{"formula": "Li₃Pd₃InGe₅", "sg": "Pbam, No. 55", "case": "wavelength: 800, thickness: 10", "xc": "r²SCAN", "yellowness (b*)": 3, "chroma C*": 3, "solar absorptance α_s (flat surface) [%]": 36, "visible light transmittance of a film 10 nm thick [%]": 19, "hyperbolic bandwidth [eV]": 0.00, "difference in %R between polarizations (λ = 800 nm) [points]": 5}